DFT results

ordered ZrIn₀.₅Al₀.₅ [P4/mmm], +0.5% (100) biaxial strain by r2SCAN → calculated E_gap 0.0 eV
Mg₂CdZn₃S₆ [P3m1] by r2SCAN0 → calculated E_gap 4.1 eV
WMoRu4Rh2 [Amm2] by HSE06 → density of states N(E) averaged over approximately EF ± 0.2 eV 0.459 states/eV per atom
Cs₂Y₂CaMgSe₆ [Amm2] by r2SCAN → volumetric mass density 4.071 g cm⁻³, avg. NN distance rNN 2.852 Å, a 11.44 Å, lattice constant b 4.333 Å, c-axis lattice parameter 16.16 Å, average nearest-neighbor distance at the 4-coordinate Ca site 2.732 Å
ordered AcLuTe₂.₅S₀.₅ [Cm], -0.8% (010) biaxial strain by r2SCAN → elastic strain energy 1.348 meV/atom, mean in-plane normal stress in the tension-positive convention -0.823 GPa
Sc₃RhNi₂ [P4/mmm] by SevenNet-l3i5 (machine-learned potential) → V/N 16 Å3/atom
Au₂ScBO₄ [I-4] by PBEsol (remark: without LO-TO splitting) → highest Γ-point phonon frequency 875 cm^-1
Ir₃SnPb₂ [R32] by HSE06 → density of states N(E) averaged over approximately EF ± 0.4 eV 0.341 states/eV per atom, highest Γ-point phonon frequency of the simulation cell 186.0 cm^-1, mixing energy relative to IrSn and IrPb in the P63/mmc structure 1.600 meV/atom